Task: estimate the r2SCAN result for H_i migration in Ta4N3 (I4/mmm) (rate-limiting transition state for 3D diffusion, H with 2 Ta and 2 N neighbors).
Answer: vibrational energy ħω of H in the fixed host (lower of two modes across the path) 144 meV and vibrational energy ħω of H in the fixed host (higher of two modes across the path) 362 meV